Computed values

[r²SCAN] trigonal Rb3HCl2(10-10) surface (P-3m1, #164), slab thickness = 11.7 Å: EA = 0.58 eV
[r²SCAN] CrLiSe2, (11-20) surface slab, approximately 7 Å thick, {110} in cubic notation, with copper replacing the outermost lithium: EA = 4.97 eV
[HISS] hexagonal YFrO2(11-20) surface (P6_3/mmc, #194), slab thickness = 8.9 Å: EA = 0.81 eV
[HSE03+SOC] trigonal Y2CF2(11-20) surface (P-3m1, #164), slab thickness = 7.3 Å: EA = 1.61 eV
[r²SCAN] MgNaRbO2, (001) surface slab, ≈9-Å-thick layer with the outermost Rb substituted by Cs, indices in the ordered crystal's lattice basis: EA = 1.20 eV
[vdW-DF-cx] orthorhombic Sr2SiO4(010) surface (Fddd, #70), slab thickness = 5.1 Å: EA = 1.97 eV
[r²SCAN] Pb2CdSn2S5 (R-3m), (11-20) surface, 6.1 Å film: EA = 4.50 eV
[HSE06+D3] Sn2TeSe6 (C2/m), sheet, 1 layer: EA = 4.86 eV
[HSE06] TaAsO5, (100) film, about 10 Å thick (on the ordered crystal's own axes), with Se for the outermost O: EA = 4.31 eV
[r²SCAN] BiSb3SeTe5, two-dimensional (2D) nanosheet (remark: doubtful): EA = 4.25 eV
[r²SCAN+D3(BJ)] rhombohedral TeSe2 (R-3m, #166), two-dimensional (2D) nanosheet, 2L: EA = 5.16 eV
[HSE06] monoclinic HfCu2Se2Te(110) surface (C2/m, #12), slab thickness = 3.8 Å: EA = 4.20 eV
[r²SCAN+D3(BJ)] tetragonal BiMgBaH(100) surface (P4/nmm, #129), slab thickness = 9.4 Å: EA = 2.07 eV
[rev-vdW-DF2] tetragonal ZnPbO2 (P4mm, #99), two-dimensional (2D) nanosheet, 1 monolayer (remark: doubtful): EA = 3.81 eV
[LDA] RhPCl2, two-dimensional (2D) nanosheet (remark: doubtful): EA = 5.30 eV
[HSE06] GaRhSe3, two-dimensional (2D) nanosheet: EA = 4.44 eV